With PBEsol, we obtain for an atomically thin sheet of TaWS4 (+0.75% in-plane uniaxial strain perpendicular to the shortest lattice vector) a softest optical mode frequency at q = 0 (negative if unstable) of 112.6 cm-1.
Calculations on c-BAs (-0.8% isotropic strain within the (001) plane) with RPBE yield a softest optical mode frequency at q = 0 (negative if unstable) of 681.8 cm-1.
Calculations on InGa2As3 [No. 44] (under biaxial strain of +1% in the (010) plane, other dimensions fixed) with PBEsol yield a softest optical mode frequency at q = 0 (negative if unstable) of 58.91 cm-1.
With PBEsol, we obtain for α-Li3N (+3% isotropic strain within the (10-10) plane) (remark: doubtful) a softest optical mode frequency at q = 0 (negative if unstable) of -79.48 cm-1 and a mean electronic dielectric constant ε∞ of 6.058.